outward diffusion of F at the Co/Si-terminated CoSi2(110) surface (1.2 F atoms/nm², from its most stable site up to 2.15 Å deep to that on the surface) was studied in RPBE + harmonic transition-state theory on rescaled rev-vdW-DF2 geometries and vibrations (remark: not checked against measurements), where its log10 of the rate constant in s⁻¹ (200 °C) equals 10.5, its log10 of the rate constant in s⁻¹ (300 °C) equals 10.9 and its log10 of the rate constant in s⁻¹ (400 °C) equals 11.2. Within r2SCAN+rVV10, a 2-atom niobium nucleus on the clean GaAs(110) surface (most stable of the structures adsorbed flat) is found to have a shortest Nb-Nb distance within the cluster of 2.89 Å, a shortest distance to a surface Ga atom of 2.51 Å, a net Bader charge on the cluster of 1.98 e, a net Hirshfeld spin moment on the cluster of 0.0 μB and an adhesion energy against the free cluster frozen in this shape (positive if bound) of 7.61 eV. Within binary-encounter-Bethe (BEB) theory on G0W0 levels//ωB97X-D3(BJ), gaseous GaMe2(vinyl) (name: dimethyl(vinyl)gallium) (remark: this method missed its lab check) is found to have a peak total electron-impact ionization cross section of 15.1 Å². A copper–barium defect pair (Cu_i–Ba_Hf) in baddeleyite-type HfO2 (charge +1, spin 1, about C1 symmetry, nucleus: O with 1 Cu at 1.93 Å and 3 Hf at 2.11 to 2.22 Å, 1.93 Å from the atom with the most spin) was studied in DD-PBE0 on HSE06 geometries, where its isotropic ¹⁷O hyperfine coupling a equals -19.5 MHz, its axial ¹⁷O hyperfine coupling b (A∥ = a + 2b) equals -8.48 MHz, its quadrupole coupling eQVzz/h of ¹⁷O equals -3.30 MHz and its net spin on the atom (in its Voronoi cell) equals 0.094 electrons. Dissolved Ta in IrSi (Pnma) (rich limits set by the pure elements or spontaneous vacancies, ignoring other compounds) was studied in r2SCAN (remark: this method missed its lab check; this route is in doubt), where its equilibrium activation energy of diffusion by Ir vacancies, from its most stable site (Ir-rich) equals 6.07 eV and its equilibrium activation energy of diffusion by Ir vacancies, from its most stable site (Si-rich) equals 3.50 eV. Within ωB97X-D3(BJ), the protolytic ligand substitution of Co(CH2CHCH2)(CO)3(g) with CH3CH(CH3)OH(g) that produces Co(CH3CH(CH3)O)(CO)3(g) and releases CH3CHCH2(g) is found to have an activation entropy at 298 K and 1 bar (from separated reactants, triplet path) of -140.5 J/(mol K) and a zero-point contribution to the activation enthalpy (from separated reactants, triplet path) of -21.1 kJ/mol. Within HSE06, O vacancy near the amorphous La2O3/amorphous SiO2 interface (2-coordinated site (all Si) in amorphous SiO2, 6.0 Å away from interface 1) (remark: one site in one model; one charge is only metastable; this method missed its lab check; includes rebonding) is found to have a mass-weighted displacement ΔQ between the charge states (0/-2) of 15.0 amu^½ Å. Within TASK on r2SCAN+rVV10 geometries, a ferroelectric Pca2_1 Hf0.5Zr0.5O2(001) film sandwiched between Ti-terminated TiN(111) electrodes under short-circuit conditions (8 cation planes thick, ordered alloy, rock-salt TiN strained to fit the film, abrupt single-domain model, polarization counted from cubic fluorite, with 1/2 O removed and 1/2 F added for each outermost cation at its top interface, polarized away from the top interface) (remark: not checked against measurements; the film became distorted at an interface; the reference film became distorted at an interface) is found to have a shift of the top interface's electron barrier from the stoichiometric interface's of -0.01 eV.